First-principles data

| Compound | Symmetry | System | Method | Remark | Result |
|---|---|---|---|---|---|
| molybdenum at the Σ9 (221)[11̄0] symmetric tilt grain boundary in fcc rhodium | - | area per solute atom of 0.87 nm² | r2SCAN | this method missed its lab check | energy change on moving the solute from a substitutional site in bulk Rh to the most stable segregation site -0.17 eV |
| substitutional F on the O site in amorphous Ga-Zn-O (Ga:Zn = 2:1) | - | - | HSE06 | a learned potential made the glass; not checked against measurements | standard deviation across sites of the reaction energy ΔE for V_O (q = 0) + ½F₂ → filled vacancy (q = +1) at E_F = E_CBM 0.41 eV; standard deviation across sites of the reaction energy ΔE for V_O (q = +2) + ½F₂ → filled vacancy (q = +1) at E_F = E_CBM 0.47 eV |
| α-cristobalite SiO₂(101) surface with 4.9 single silanol groups/nm² | - | reaction O-H* + SiCl4 + MeNH2 → O-SiCl3* + MeNH2·HCl (first ligand exchange), simulation box cross-sectional area: 1.63 nm2 | r2SCAN+rVV10 | - | d_Si–O (newly formed bond, final state) 1.60 Å |
| C | Fd3̄m | Te–vacancy pair, ground-state configuration along the migration path | r2SCAN | depends on the cell's size; this method missed its lab check | Ω_rel at q = 0 10.6 Å^3 |